Q: What does r2SCAN meta-GGA give for Ca4HoAl15 (space group R-3m)?
A: The formation energy is -0.21 eV/atom.

Q: What does r2SCAN with the gap of HSE06, with independent particles give for La5Mg3N7 (space group P63/mmc)?
A: The 193 nm k value of the film is 1.42 and the film RI at 193 nm is 2.39.

Q: What does r2SCAN meta-GGA give for Ba2Ag17 (space group R-3m)?
A: The smallest eigenvalue of the plasma frequency tensor is 3.60 eV, the ratio of the second-largest to the largest principal plasma energy is 0.79, the total solar absorptance of a smooth, flat surface is 20 %, the plasmonic FOM (−Re ε/Im ε) at 1064 nm is 1.08, the power reflection coefficient at 1064 nm is 82 % and the polarization-dependent reflectance difference (1064 nm) is 12 points.

Q: What does r2SCAN+rVV10 give for Sb1 Te2 Y3(010) (space group Immm)?
A: The specific surface energy is 0.63 J/m².